Computed values

Calculations on ordered ZnTe0.5Se0.5 (R-3m) (constrained to the Mn2TeSe lattice) with LDA yield a density of states within about 0.2 eV of the Fermi energy of 0.326 states/eV per atom and a mean Fermi speed of 5.565 10⁵ m/s.